Calculated properties

[PBEsol] CdSe (Fm-3m), +1.2% biaxial strain in the (110) plane: N(E) within ~0.2 eV of EF = 0.300 states/eV per atom, average electron speed at the Fermi level = 4.131 10⁵ m/s, energy difference ΔE with respect to the unstrained lattice = 2.032 meV/atom, average of the two in-plane principal stresses (tension taken as positive) = 1.260 GPa
[LDA] tetragonal Hf2Si2TeSe (P4mm, tetragonal): N(E) within ~0.2 eV of EF = 0.093 states/eV per atom
[HSE06] rhombohedral Ta2GeC (R3m, rhombohedral): N(E) within ~0.2 eV of EF = 0.214 states/eV per atom, average electron speed at the Fermi level = 7.352 10⁵ m/s
[r2SCAN] tetragonal MgNb2Rh3 (P4/mmm, tetragonal): N(E) within ~0.2 eV of EF = 0.839 states/eV per atom, ħω_p (directional average) = 5.823 eV, Drude ħω_p (ab-plane component) = 6.136 eV, ħω_p,c = 5.139 eV, product of resistivity and electron mean free path, averaged over directions = 7.878 10⁻¹⁶ Ω m², bulk resistivity × MFP, basal plane = 7.021 10⁻¹⁶ Ω m²
[LAK] CdPdAu6 (I4/mmm): N(E) within ~0.2 eV of EF = 0.307 states/eV per atom
[HSE06] trigonal Co2In2Ge (P-3m1, trigonal): N(E) within ~0.2 eV of EF = 0.454 states/eV per atom, arithmetic mean of the Voigt and Reuss shear moduli = 59.34 GPa, aggregate Young's modulus Y (VRH) = 154.8 GPa, C11 = 212.4 GPa, C12 = 119.1 GPa, C13 = 94.43 GPa
[TM] GaAlNAs (P3m1), at 6 GPa: N(E) within ~0.2 eV of EF = 0.134 states/eV per atom
[HSE06] Ni7Ag (Fm-3m) (remark: doubtful): N(E) within ~0.2 eV of EF = 0.198 states/eV per atom
[PBEsol] tetragonal Ti2Rh (I4/mmm, tetragonal), under biaxial strain of -3.6% in the (001) plane, other dimensions fixed (remark: doubtful: the average over energy may be far from the value at the Fermi level itself, and can even change the other way): N(E) within ~0.2 eV of EF = 0.401 states/eV per atom
[PBEsol] orthorhombic Hf2SeS (Imma, orthorhombic): N(E) within ~0.2 eV of EF = 0.390 states/eV per atom, arithmetic mean of the Voigt and Reuss shear moduli = 67.54 GPa, aggregate Young's modulus Y (VRH) = 170.8 GPa, Voigt-Reuss-Hill Poisson ratio ν_VRH = 0.265, longitudinal sound velocity vl (polycrystalline) = 4.425 km s⁻¹, isotropic aggregate VS = 2.504 km s⁻¹
[r2SCAN+SOC] IrNiCu (I4mm), at 2.5 GPa: N(E) within ~0.2 eV of EF = 1.232 states/eV per atom, average electron speed at the Fermi level = 2.548 10⁵ m/s
[PBEsol] monoclinic Ta5Ru (C2/m, monoclinic), +3% strain along [010], no Poisson relaxation: N(E) within ~0.2 eV of EF = 0.685 states/eV per atom, energy difference ΔE with respect to the unstrained lattice = 15.50 meV/atom, tension-positive uniaxial stress = 9.482 GPa
[HISS] cubic RuRhCdSn (F-43m, cubic), with the lattice vectors of RuRhZnSn: N(E) within ~0.2 eV of EF = 0.207 states/eV per atom, average electron speed at the Fermi level = 10.73 10⁵ m/s
[TM] cubic ScCuPb (F-43m, cubic), with the lattice vectors of ScAuPb: N(E) within ~0.2 eV of EF = 0.208 states/eV per atom, average electron speed at the Fermi level = 4.009 10⁵ m/s
[N12-SX] cubic NaMgLaAg (F-43m, cubic), with the lattice vectors of CaMgLaAg: N(E) within ~0.2 eV of EF = 0.866 states/eV per atom, average electron speed at the Fermi level = 4.235 10⁵ m/s
[LDA] trigonal Mg6Ag2Pd (P-3m1, trigonal), with the lattice vectors of Mg6Rh2Pd: N(E) within ~0.2 eV of EF = 0.283 states/eV per atom